Calculated properties

Nb4VGe [Amm2] by r²SCAN → DOS near EF (about ±0.4 eV) 0.903 states/eV per atom, highest phonon frequency at q = 0 for the cell used in the calculation 260.9 1/cm
V₂Ru [C2/m] by mBEEF → DOS near EF (about ±0.4 eV) 0.736 states/eV per atom
AlB₂P₃ [P3m1], under 5 GPa by HSE03 → DOS near EF (about ±0.4 eV) 0.078 states/eV per atom
Fe₂CuAl₃ [P4/mmm] by LDA → DOS near EF (about ±0.4 eV) 0.855 states/eV per atom, maximum local spin moment 0.000 Bohr magnetons
SrZn₄Pd [P-6m2] by vdW-DF2 → DOS near EF (about ±0.4 eV) 0.487 states/eV per atom, highest phonon frequency at q = 0 for the cell used in the calculation 158.8 1/cm, energy of mixing ΔE_mix (reference states: SrZn₅ and SrPd₅, both in space group P6/mmm) -117.8 meV atom⁻¹
Cr₁₀MnCu [C2/m] by PBEsol → DOS near EF (about ±0.4 eV) 0.944 states/eV per atom, spin polarization around the Fermi energy 4.11 %, polycrystalline shear modulus in the Voigt-Reuss-Hill approximation 117.4 GPa, E_VRH 298.8 GPa, maximum local spin moment 0.469 Bohr magnetons, energy of mixing ΔE_mix (reference states: Cr₅Cu and Cr₅Mn, both in space group Cmmm) 5.644 meV atom⁻¹
Y₄ZrScZn₆ [C2/m] by r²SCAN → DOS near EF (about ±0.4 eV) 0.800 states/eV per atom
YMnFeGe₂ [I-4m2] by TM → DOS near EF (about ±0.4 eV) 0.609 states/eV per atom, spin polarization around the Fermi energy 10.71 %, maximum local spin moment 2.730 Bohr magnetons